Task: estimate the DFT (r2SCAN) result for the Cr3Si-type Mo<sub>3</sub>Pt (111) surface.
Answer: surface energy 2.90 J/m²

Task: estimate the r²SCAN+rVV10 result for the ordered Hg<sub>0.75</sub>Zn<sub>0.25</sub>S (001) surface (space group I-42m).
Answer: surface energy 0.36 J/m²

Task: estimate the DFT (r2SCAN) result for the (111) surface of LiPt7 (space group Fm-3m).
Answer: surface energy 1.68 J/m²

Task: estimate the DFT (r2SCAN) result for the (110) surface of CaPtZn2 (space group Pnma).
Answer: surface energy 1.02 J/m²

Q: What does DFT (r2SCAN) give for the Ba<sub>6</sub>Sb<sub>3</sub>O<sub>2</sub> (40-3) surface (space group C2/m)?
A: The surface energy is 0.34 J/m².

Task: estimate the r²SCAN+rVV10 result for the (10-1) surface of Cs3HTe2 (space group P21/c).
Answer: surface energy 0.25 J/m²

Q: What does r²SCAN+rVV10 give for the InTe<sub>5</sub> (112) surface (space group Cm)?
A: The surface energy is 0.26 J/m².

Q: What does DFT (r2SCAN) give for the (100) surface of La2MgO4 (space group Cmce)?
A: The surface energy is 1.06 J/m².